Simulation summary

According to r2SCAN+rVV10, the reaction Mo(CO)6 → Mo(CO)5* + CO on aminated monoclinic HfO2(001), with 3.8 bridging NH2 and 3.8 bridging OH per nm² (1.06 nm² cell) (remark: not checked against measurements; the slab has a lower form) has a reaction energy from the separated reactants to the adsorbed products of 0.07 eV, a ΔE_r for non-interacting reactants going to non-interacting products of 0.40 eV and a desorption energy E_des of the gas-phase product of 0.34 eV.
According to rev-vdW-DF2//r2SCAN+rVV10, the reaction O-H* + HfCp(NMe2)3 → O-Hf(C5H5)(NMe2)2* + HNMe2 (HfCp(NMe2)3 = (cyclopentadienyl)tris(dimethylamido)hafnium) at a full inhibitor layer of (dimethylamino)dimethyl(octyl)silane (bound by SiMe2(nOct)(NMe2) + H* → SiC10H23* + C2H7N; 2.8 per nm²), less one molecule per cell, on amorphous SiO2 with 4.1 OH per nm² (1.45 nm² cell) (remark: not checked against measurements; one patch of a glass that a learned potential made; the reference layer relaxed to a lower form; the slab has a lower form) has a reaction energy from the separated reactants to the adsorbed products of -0.28 eV.
At the r2SCAN+rVV10 level, the reaction HfCl4 → HfCl3* + Cl* at a full inhibitor layer of benzoic acid (bound by PhCOOH → C7H5O2* + ½ H2; 5.4 per nm²) on bare Cu(111) (1.48 nm² cell) (remark: not checked against measurements; includes a rearrangement of the surface; the inhibitors move aside, over an unknown barrier) shows a reaction energy from the separated reactants to the adsorbed products of -0.50 eV.
At the r2SCAN+rVV10 level, the reaction MoO2Cl2 → MoO2Cl2* (between the inhibitors) at a full inhibitor layer of ethanol (bound by EtOH → C2H5O* + ½ H2; 6.7 per nm²), less one molecule per cell, on bare (110) face of tungsten (1.48 nm² surface unit cell) (remark: not checked against measurements; other bonds change too; the inhibitors move aside, over an unknown barrier; the reference layer relaxed to a lower form) shows a reaction energy from the separated reactants to the adsorbed products of -4.69 eV.